| Compound | Space group | Case | Theory | Volume [Å³/atom] |
|---|---|---|---|---|
| monoclinic Sc2Cu6Ge | C2/m | under an applied pressure of 6 GPa | PBEsol | 13.6 |